Computed values

| compound | system | method | remark | log10 of the rate constant for crossing the barrier (in s⁻¹) at 25 °C | log10 of the rate constant for crossing the barrier (in s⁻¹) at 250 °C | log10 of the rate constant for crossing the barrier (in s⁻¹) at 600 °C |
|---|---|---|---|---|---|---|
| (2×1)-reconstructed Si(100) carrying one F on every dimer atom | etch step (*Si)2GeF2 → the surface without it + GeF2(g) (GeF2 leaving; once the site has reacted with 1 F2; Ge in place of the reacting Si atom), 1.18 nm² cell | transition-state theory on r2SCAN+rVV10 | this method missed its lab check on barriers; the products lie above the transition state | -19.7 | -5.1 | 2.6 |